1. Ni + As system (two neutral atoms in free space), lowest-energy state found, separate α and β spatial orbitals: scalar-relativistic LDA (remark: unlike r2SCAN's) number of unpaired electrons (nα − nβ) at r = 0.45 Å 1, number of unpaired electrons (nα − nβ) at r = 1.3 Å 1, number of unpaired electrons (nα − nβ) at r = 2 Å 1